{"compound": "C14 Mo2Co3Si", "method": "r²SCAN", "C44 [GPa]": 137.6, "Poisson's ratio (Voigt–Reuss–Hill average)": 0.263, "longitudinal wave velocity of the polycrystalline aggregate [km/s]": 7.366, "polycrystalline transverse sound velocity [km/s]": 4.177, "ΘD (elastic) [K]": 607.1}
{"compound": "Pd5SnPb", "space_group": "P4/mmm", "method": "PET-OMAD-S (machine-learned potential)", "C44 [GPa]": 61.46, "Poisson's ratio (Voigt–Reuss–Hill average)": 0.346, "longitudinal wave velocity of the polycrystalline aggregate [km/s]": 4.152, "polycrystalline transverse sound velocity [km/s]": 2.015, "ΘD (elastic) [K]": 259.8}
{"compound": "Li4CuBr5", "space_group": "R3m", "method": "PET-MAD-S 1.6 (machine-learned potential)", "C44 [GPa]": 5.91, "Poisson's ratio (Voigt–Reuss–Hill average)": 0.364, "longitudinal wave velocity of the polycrystalline aggregate [km/s]": 3.235, "polycrystalline transverse sound velocity [km/s]": 1.496, "ΘD (elastic) [K]": 173.4}
{"compound": "Cd3Hg3Se5Te", "space_group": "P3m1", "method": "Stillinger-Weber (force field)", "C44 [GPa]": 20.54, "Poisson's ratio (Voigt–Reuss–Hill average)": 0.305, "longitudinal wave velocity of the polycrystalline aggregate [km/s]": 3.365, "polycrystalline transverse sound velocity [km/s]": 1.783, "ΘD (elastic) [K]": 193.6}
{"compound": "RbMg4Sb3", "space_group": "P4/mmm", "method": "PBE0", "C44 [GPa]": 5.18, "Poisson's ratio (Voigt–Reuss–Hill average)": 0.277, "longitudinal wave velocity of the polycrystalline aggregate [km/s]": 3.246, "polycrystalline transverse sound velocity [km/s]": 1.803, "ΘD (elastic) [K]": 189.8}
{"compound": "Pd3CuIn2", "space_group": "P3m1", "method": "SevenNet-0 (machine-learned potential)", "C44 [GPa]": 35.58, "Poisson's ratio (Voigt–Reuss–Hill average)": 0.419}
{"compound": "SiAl2C", "space_group": "R-3m", "method": "MACE-MPA-0 (machine-learned potential)", "C44 [GPa]": 7.87, "Poisson's ratio (Voigt–Reuss–Hill average)": 0.361}
{"compound": "CaMg", "space_group": "Pm-3m", "method": "HSE", "C44 [GPa]": 27.03, "Poisson's ratio (Voigt–Reuss–Hill average)": 0.245, "longitudinal wave velocity of the polycrystalline aggregate [km/s]": 5.230, "polycrystalline transverse sound velocity [km/s]": 3.039, "ΘD (elastic) [K]": 317.0}
{"compound": "Nb4Co3PtSi8", "space_group": "I-42m", "method": "PET-OMat-S (machine-learned potential)", "C44 [GPa]": 116.0, "Poisson's ratio (Voigt–Reuss–Hill average)": 0.246, "longitudinal wave velocity of the polycrystalline aggregate [km/s]": 6.503, "polycrystalline transverse sound velocity [km/s]": 3.772, "ΘD (elastic) [K]": 513.3}
{"compound": "RuCo3Ag", "space_group": "R3m", "method": "PET-OMat-S (machine-learned potential)", "C44 [GPa]": 53.50, "Poisson's ratio (Voigt–Reuss–Hill average)": 0.314, "longitudinal wave velocity of the polycrystalline aggregate [km/s]": 5.256, "polycrystalline transverse sound velocity [km/s]": 2.737, "ΘD (elastic) [K]": 387.9}
{"compound": "Hf2RePt", "space_group": "P4/mmm", "method": "r²SCAN", "remark": "doubtful: differences from other cells or methods may come from unequal k-meshes, smearings or other settings", "C44 [GPa]": 80.88}
{"compound": "ZnAl2O4", "space_group": "P-42m", "system": "with the lattice vectors of CdAl2O4", "method": "MACE-MPA-0 (machine-learned potential)", "C44 [GPa]": 43.40, "Poisson's ratio (Voigt–Reuss–Hill average)": 0.238}
{"compound": "MgPdAu6", "space_group": "I4/mmm", "method": "PET-OMat-S (machine-learned potential)", "C44 [GPa]": 24.25, "Poisson's ratio (Voigt–Reuss–Hill average)": 0.416, "longitudinal wave velocity of the polycrystalline aggregate [km/s]": 3.131, "polycrystalline transverse sound velocity [km/s]": 1.189, "ΘD (elastic) [K]": 154.8}
{"compound": "Sc2Ni3Cu3", "space_group": "R32", "method": "MACE-MPA-0 (machine-learned potential)", "C44 [GPa]": 34.28, "Poisson's ratio (Voigt–Reuss–Hill average)": 0.394, "longitudinal wave velocity of the polycrystalline aggregate [km/s]": 4.767, "polycrystalline transverse sound velocity [km/s]": 1.993, "ΘD (elastic) [K]": 279.3}
{"compound": "TiNiCu2", "space_group": "P4/nmm", "method": "MACE-MPA-0 (machine-learned potential)", "C44 [GPa]": 57.59, "Poisson's ratio (Voigt–Reuss–Hill average)": 0.380}
{"compound": "Hf2ReCo3", "space_group": "P6_3/mmc", "method": "PET-OMat-S (machine-learned potential)", "C44 [GPa]": 55.16, "Poisson's ratio (Voigt–Reuss–Hill average)": 0.338, "longitudinal wave velocity of the polycrystalline aggregate [km/s]": 4.641, "polycrystalline transverse sound velocity [km/s]": 2.297, "ΘD (elastic) [K]": 315.6}